Simulation summary

I2OTi (space group R3m, no. 160) by rev-vdW-DF2 => average volume per atom 21.9 A^3/atom
Pd3Au4 (space group Immm) by MACE-MPA-0 (machine-learned potential) => average volume per atom 16.9 A^3/atom